First-principles data

chromium at the Σ7 (213̄0)[0001] symmetric tilt grain boundary in hcp ruthenium, most stable solute configuration, Γ = 1/0.61 atoms/nm² by DFT (r2SCAN) → shortest Cr-Ru distance from the solute 2.64 Å, Bader charge of the Cr solute 0.90 e, Hirshfeld magnetic moment of the Cr solute 3.12 μB, Voronoi volume of the Cr solute 16.9 Å³